Simulation summary

Calculations on Ge1 Li1 Ru1 (Cmcm) with r²SCAN yield a logarithmic average phonon frequency ω_log in r2SCAN of 18.9 meV and a λ⟨ω²⟩ (r2SCAN) of 157 meV².
With r²SCAN, we obtain for tetragonal MoB a logarithmic average phonon frequency ω_log in r2SCAN of 32.0 meV, a clean-limit London penetration depth (r2SCAN) of 42 nm, a clean-limit coherence length (r2SCAN) of 951 nm and a λ⟨ω²⟩ (r2SCAN) of 666 meV².
Calculations on Al1 C2 Pa2 (I4/mmm) with r²SCAN yield a logarithmic average phonon frequency ω_log in r2SCAN of 26.0 meV and a λ⟨ω²⟩ (r2SCAN) of 323 meV².
Calculations on Nb3Ni (Pm-3n) with r²SCAN yield a logarithmic average phonon frequency ω_log in r2SCAN of 16.2 meV, a clean-limit London penetration depth (r2SCAN) of 85 nm, a clean-limit coherence length (r2SCAN) of 19 nm, a relative spread of the superconducting gap Δ_k across the Fermi surface in r2SCAN of 37 % and a λ⟨ω²⟩ (r2SCAN) of 291 meV².
With r²SCAN, we obtain for Mo1 Ru7 (P-6m2) a logarithmic average phonon frequency ω_log in r2SCAN of 23.0 meV, a clean-limit London penetration depth (r2SCAN) of 40 nm, a clean-limit coherence length (r2SCAN) of 170 nm, a relative spread of the superconducting gap Δ_k across the Fermi surface in r2SCAN of 45 % and a λ⟨ω²⟩ (r2SCAN) of 309 meV².
Calculations on Ru3 Tc1 (P-6m2) with r²SCAN yield a logarithmic average phonon frequency ω_log in r2SCAN of 22.9 meV, a clean-limit London penetration depth (r2SCAN) of 30 nm, a clean-limit coherence length (r2SCAN) of 185 nm, a relative spread of the superconducting gap Δ_k across the Fermi surface in r2SCAN of 46 % and a λ⟨ω²⟩ (r2SCAN) of 321 meV².
Calculations on ScTi2N (Cmmm) with r²SCAN yield a logarithmic average phonon frequency ω_log in r2SCAN of 27.4 meV, a clean-limit London penetration depth (r2SCAN) of 63 nm, a clean-limit coherence length (r2SCAN) of 567 nm and a λ⟨ω²⟩ (r2SCAN) of 450 meV².
With r²SCAN, we obtain for Nb2AlC MAX phase (P63/mmc) a logarithmic average phonon frequency ω_log in r2SCAN of 26.8 meV, a clean-limit London penetration depth (r2SCAN) of 48 nm, a clean-limit coherence length (r2SCAN) of 4264 nm and a λ⟨ω²⟩ (r2SCAN) of 500 meV².
With r²SCAN, we obtain for N3 Sc2 Ti1 (I4/mmm) a logarithmic average phonon frequency ω_log in r2SCAN of 34.7 meV, a clean-limit London penetration depth (r2SCAN) of 47 nm, a clean-limit coherence length (r2SCAN) of 506 nm, a relative spread of the superconducting gap Δ_k across the Fermi surface in r2SCAN of 319 % and a λ⟨ω²⟩ (r2SCAN) of 841 meV².